Computed values

Q: What does r²SCAN ΔSCF give for an O atom (of a hydroxyl; neighbours In at 2.19 Å (which has 6 O), In at 2.27 Å (5 O); H at 0.981 Å; 0.98 Å from the defect) at interstitial H (charge -1; as a hydroxyl; nearest metals Ga at 2.4 Å, In at 2.5 Å, In at 2.7 Å, In at 2.9 Å and In at 3.1 Å) in InGaZnO4 (amorphous) (remark: a learned potential made the glass; metals trap two of the electrons, and in HSE06 such forms are almost never as stable as charge +1; includes a lasting rearrangement of the glass; without the cell's charged background, about 0.2 eV higher per unit of positive charge)?
A: The O 1s BE shift vs. mean O BE of the defect-free film is 1.03 eV.